Calculated properties

According to ωB97M-V/SMD//B3LYP-D4 with no outer waters, the aqueous conversion of [Pt(C10H12N2O8)]²⁻ (square planar, singlet, ligand bound by 2 amine N and 2 carboxyl O) to [Pt(C10H12N2O8)(H2O)]²⁻ (square planar, singlet, ligand bound by 2 amine N and 1 carboxyl O) (balanced by liquid water; ligand, in any protonation state: ethylenediaminetetraacetate) (remark: not checked against measurements) has a standard Gibbs energy change at 25 °C of 24.1 kJ/mol. At the PBE0-D3(BJ)/SMD//B3LYP-D4 with no outer waters level, the aqueous conversion of [Mg(C6H5O2)(H2O)4]⁺ (octahedral, singlet, ligand bound by 1 phenolic O and 1 phenolic OH, protonated at coordinated phenolic O) to [Mg(C6H5O2)(H2O)3]⁺ (trigonal bipyramidal, singlet, ligand bound by 1 phenolic O and 1 phenolic OH, protonated at coordinated phenolic O) (balanced by liquid water; ligand, in any protonation state: catecholate) (remark: not checked against measurements) shows a standard Gibbs energy change at 25 °C of 12.8 kJ/mol. At the PBE0-D3(BJ)/SMD//B3LYP-D4 with no outer waters level, the aqueous conversion of [Fe(C7H4O3)(H2O)4]⁺ (octahedral, sextet, ligand bound by 1 carboxyl O and 1 phenolic O) to [Fe(C7H5O3)(OH)(H2O)3]⁺ (octahedral, sextet, ligand bound by 2 carboxyl O, protonated at phenolic O) (balanced by liquid water; ligand, in any protonation state: salicylate) (remark: not checked against measurements) shows a standard Gibbs energy change at 25 °C of 18.6 kJ/mol. At the ωB97M-V/SMD//B3LYP-D4 with no outer waters level, the aqueous conversion of [Hf(C7H3NO4)(OH)2(H2O)2] (pentagonal bipyramidal, singlet, ligand bound by 2 carboxyl O and 1 ring N) to [Hf(C7H3NO4)(OH)2(H2O)3] (dodecahedral, singlet, ligand bound by 2 carboxyl O and 1 ring N) (balanced by liquid water; ligand, in any protonation state: dipicolinate) (remark: not checked against measurements) shows a standard Gibbs energy change at 25 °C of 19.4 kJ/mol. At the r²SCAN-D4/SMD//B3LYP-D4 with no outer waters level, the aqueous conversion of [Zr(C7H3NO4)(OH)2(H2O)2] (pentagonal bipyramidal, singlet, ligand bound by 2 carboxyl O and 1 ring N) to [Zr(C7H3NO4)(OH)2(H2O)3] (dodecahedral, singlet, ligand bound by 2 carboxyl O and 1 ring N) (balanced by liquid water; ligand, in any protonation state: dipicolinate) (remark: not checked against measurements) shows a standard Gibbs energy change at 25 °C of 18.7 kJ/mol. According to LC-ωPBE-D3(BJ)/SMD//B3LYP-D4 with no outer waters, the aqueous conversion of [Ce(HO2)(O2)(H2O)5]⁺ (roughly capped square antiprismatic, singlet, ligand bound by 3 O and 1 OH, protonated at coordinated O) to [Ce(HO2)(O2)(H2O)4]⁺ (dodecahedral, singlet, ligand bound by 3 O and 1 OH, protonated at coordinated O) (balanced by liquid water; ligand, in any protonation state: peroxide) (remark: not checked against measurements) has a standard Gibbs energy change at 25 °C of -8.2 kJ/mol. According to r²SCAN-D4/SMD//B3LYP-D4 with no outer waters, the aqueous conversion of [SiO(C7H4O3)(OH)2]²⁻ (tetrahedral, singlet, ligand bound by 1 phenolic O) to [Si(C7H4O3)(OH)4]²⁻ (trigonal bipyramidal, singlet, ligand bound by 1 phenolic O) (balanced by liquid water; ligand, in any protonation state: salicylate) (remark: not checked against measurements) has a standard Gibbs energy change at 25 °C of 7.2 kJ/mol. At the ωB97M-V/SMD//B3LYP-D4 with 12 explicit outer waters and a learned potential's vibrations level, the aqueous conversion of [Hg(C2O4)2(H2O)3]²⁻ (octahedral, singlet, ligand bound by 3 carboxyl O) to [Hg(C2O4)2(H2O)3]²⁻ (capped octahedral, singlet, ligand bound by 4 carboxyl O) (ligand, in any protonation state: oxalate) (remark: not checked against measurements; unsure by about 10 kJ/mol) shows a standard Gibbs energy change at 25 °C of 23.0 kJ/mol. At the r²SCAN-D4/SMD//B3LYP-D4 with no outer waters level, the aqueous conversion of [RuO2(C2H3O2)(OH)(H2O)] (trigonal bipyramidal, triplet, ligand bound by 1 carboxyl O) to [RuO(C2H3O2)(OH)3(H2O)] (octahedral, singlet, ligand bound by 1 carboxyl O) (balanced by liquid water; ligand, in any protonation state: acetate) (remark: not checked against measurements) shows a standard Gibbs energy change at 25 °C of 18.4 kJ/mol. According to ωB97M-V/SMD//B3LYP-D4 with no outer waters, the aqueous conversion of [Ni(NH3)2(H2O)4]³⁺ (octahedral, doublet) to [Ni(NH3)2(H2O)4]³⁺ (octahedral, quartet) (remark: not checked against measurements) has a standard Gibbs energy change at 25 °C of 83.7 kJ/mol. At the r²SCAN-D4/SMD//B3LYP-D4 with no outer waters level, the aqueous conversion of [Bi(C6H6O7)(H2O)5]⁺ (distorted dodecahedral, singlet, ligand bound by 1 alcohol OH and 2 carboxyl O, protonated at carboxyl O and coordinated alcohol O) to [Bi(C6H6O7)(H2O)4]⁺ (pentagonal bipyramidal, singlet, ligand bound by 1 alcohol OH and 2 carboxyl O, protonated at carboxyl O and coordinated alcohol O) (balanced by liquid water; ligand, in any protonation state: citrate) (remark: not checked against measurements) shows a standard Gibbs energy change at 25 °C of 1.9 kJ/mol. At the ωB97M-V/SMD//B3LYP-D4 with 12 explicit outer waters and a learned potential's vibrations level, the aqueous conversion of [Co(C2HO4)(H2O)5]²⁺ (octahedral, singlet, ligand bound by 1 carboxyl O, protonated at carboxyl O) to [Co(C2HO4)(H2O)4]²⁺ (octahedral, singlet, ligand bound by 2 carboxyl O, protonated at carboxyl O) (balanced by liquid water; ligand, in any protonation state: oxalate) (remark: not checked against measurements; unsure by about 10 kJ/mol; a structure keeps a stray imaginary mode) shows a standard Gibbs energy change at 25 °C of 5.0 kJ/mol. According to ωB97M-V/SMD//B3LYP-D4 with no outer waters, the aqueous conversion of [Bi(C2H4NO2)2(H2O)3]⁺ (roughly pentagonal bipyramidal, singlet, ligand bound by 2 amine N and 2 carboxyl O) to [Bi(C2H4NO2)2(H2O)2]⁺ (octahedral, singlet, ligand bound by 2 amine N and 2 carboxyl O) (balanced by liquid water; ligand, in any protonation state: glycinate) (remark: not checked against measurements) has a standard Gibbs energy change at 25 °C of -4.0 kJ/mol. According to PBE0-D3(BJ)/SMD//B3LYP-D4 with no outer waters, the aqueous conversion of [Co(C6H6O7)(H2O)3]⁺ (octahedral, singlet, ligand bound by 1 alcohol OH and 2 carboxyl O, protonated at carboxyl O and coordinated alcohol O) to [Co(C6H6O7)(H2O)3]⁺ (octahedral, singlet, ligand bound by 1 alcohol O and 2 carboxyl O, protonated at carboxyl O ×2) (ligand, in any protonation state: citrate) (remark: not checked against measurements; a species may have a lower form) has a standard Gibbs energy change at 25 °C of -4.4 kJ/mol. At the r²SCAN-D4/SMD//B3LYP-D4 with no outer waters level, the aqueous conversion of [Pb(H3SiO4)2(H2O)2] (distorted seesaw, singlet, ligand bound by 2 O, protonated at O ×6) to [Pb(H3SiO4)(H4SiO4)(OH)(H2O)] (seesaw, singlet, ligand bound by 1 O and 1 OH, protonated at O ×6 and coordinated O) (balanced by liquid water; ligand, in any protonation state: silicate) (remark: not checked against measurements) shows a standard Gibbs energy change at 25 °C of 4.4 kJ/mol. According to ωB97M-V/SMD//B3LYP-D4 with no outer waters, the aqueous conversion of [Co(C2H7O7P2)(H2O)4]²⁺ (octahedral, singlet, ligand bound by 2 phosphoryl O, protonated at alcohol O and phosphoryl O ×3) to [Co(C2H7O7P2)(H2O)5]²⁺ (octahedral, singlet, ligand bound by 1 phosphoryl O, protonated at alcohol O and phosphoryl O ×3) (balanced by liquid water; ligand, in any protonation state: 1-hydroxyethane-1,1-diphosphonate) (remark: not checked against measurements) has a standard Gibbs energy change at 25 °C of 15.9 kJ/mol.